DFT results

With r²SCAN+rVV10//rev-vdW-DF2, we obtain for the reaction Rh(acac)(cod)* → Rh(cyclo[CH2CH2CHCHCH2CHCHCH])(acac)* + H* on Rh(211) precovered with 7.9 O per nm² (1.78 nm² cell, acac: acetylacetonate, cod: 1,5-cyclooctadiene) (remark: the same calculation in rev-vdW-DF2 missed its lab check on clean surfaces' barriers; the barrier may be too high, as the path starts above the reactants' lowest state; the surface itself rearranges; the clean surface was searched harder than the layer; the slab's lower magnetic state isn't used; it binds differently on the clean surface) a transition-state destabilization relative to the clean surface, both energies referenced to the gas (positive = less stable) of 2.97 eV. Calculations on the reaction Ru(hfac)2(CO)2* → Ru(hfac)(CO)2* + hfac* on Ru(0001) precovered with 5.0 O per nm² (1.59 nm² cell, hfac: hexafluoroacetylacetonate) with optB88-vdW//rev-vdW-DF2 (remark: the same calculation in rev-vdW-DF2 missed its lab check on clean surfaces' barriers; the barrier may be too high, as the path starts above the reactants' lowest state; the clean surface was searched harder than the layer; DFT didn't follow the whole path; the clean surface's value is doubtful; it binds differently on the clean surface) yield a transition-state destabilization relative to the clean surface, both energies referenced to the gas (positive = less stable) of 1.12 eV. With r²SCAN+rVV10//rev-vdW-DF2, we obtain for H2_ads → 2 H_ads on Ir(211) (preadsorbed acac, 2.2 nm⁻²) (1.82 nm² cell, acac: acetylacetonate) (remark: the same calculation in rev-vdW-DF2 missed its lab check on clean surfaces' barriers; the saddle is mainly another motion than the bond's breaking; the clean surface's value is doubtful; the clean surface's cell may differ in width) a transition-state destabilization relative to the clean surface, both energies referenced to the gas (positive = less stable) of 0.05 eV. With RPBE//rev-vdW-DF2, we obtain for the surface reaction SiHCl3(ads) → SiHCl2(ads) + Cl(ads) on Co/Si-terminated CoSi(100) initially covered with CO at 3.4 per nm² (1.17 nm² cell) (remark: only an estimate, as no saddle converged; the clean surface's value is doubtful) a transition-state destabilization relative to the clean surface, both energies referenced to the gas (positive = less stable) of -0.06 eV. With rev-vdW-DF2, we obtain for (CH3)3CNH2* → CH3C(CH2)(CH3)NH2* + H* on EtCp-precovered Mo(110) (2.3 EtCp/nm²) (1.75 nm² cell) (remark: this method missed its lab check on clean surfaces' barriers; the clean surface's cell may differ in width) a transition-state destabilization relative to the clean surface, both energies referenced to the gas (positive = less stable) of 0.73 eV. With r²SCAN+rVV10//rev-vdW-DF2, we obtain for cleavage of SiH3Cl* into SiH2Cl* and H* on NiSi(111) with Ni/Si termination and 1.9 preadsorbed Cp per nm² (1.54 nm² cell) (remark: the same calculation in rev-vdW-DF2 missed its lab check on clean surfaces' barriers; the surface itself rearranges; it binds differently on the clean surface; the clean surface's cell may differ in width; the clean surface's value is doubtful) a transition-state destabilization relative to the clean surface, both energies referenced to the gas (positive = less stable) of -0.25 eV. Calculations on the reaction Si3H8* → SiH3SiH2* + SiH3* on Si-terminated C54-TiSi2(111) precovered with 3.7 N(CH3)2 per nm² (1.36 nm² cell) with optB88-vdW//rev-vdW-DF2 (remark: the same calculation in rev-vdW-DF2 missed its lab check on clean surfaces' barriers; the layer rearranges into a higher form than its reference, and a lower one may exist; a lower path, on which other bonds change too, may exist; it binds differently on the clean surface) yield a transition-state destabilization relative to the clean surface, both energies referenced to the gas (positive = less stable) of 1.18 eV. Calculations on the reaction AlH3(N(CH3)3)* → AlH3* + N(CH3)3* on Al/Ni-terminated NiAl(110) precovered with 1.2 iPr-amd per nm² (1.64 nm² cell, iPr-amd: N,N'-diisopropylacetamidinate) with RPBE//rev-vdW-DF2 (remark: only an estimate, as no saddle converged; the clean surface's cell may differ in width; the clean surface's value is doubtful) yield a transition-state destabilization relative to the clean surface, both energies referenced to the gas (positive = less stable) of 0.72 eV.